DFT results

Q: What does HSE06 on r²SCAN geometries give for an In atom (bonded to 5 O and 1 H; to 5 O without the defect; 2.04 Å from the defect) at interstitial H (charge -1; as H on metal; nearest metals In at 1.9 Å, In at 2.0 Å, In at 3.6 Å, In at 3.7 Å and In at 3.7 Å) in low-density amorphous InGaZnO₄ (5.53 g/cm³) (remark: such values missed their lab check, which had only other elements; a learned potential made the glass; usually not the lowest form at this charge)?
A: The ¹¹⁵In quadrupolar coupling constant C_Q is -216 MHz.

Task: estimate the r²SCAN with semicore states result for an In atom (bonded to 6 O at 2.07 to 2.49 Å) in amorphous In-Ga-Zn oxide (In:Ga:Zn = 2:2:1) (defect-free, quenched sample 8) (remark: such values missed their lab check, which had only other elements; a learned potential made the glass).
Answer: ¹¹⁵In quadrupolar coupling constant C_Q -306 MHz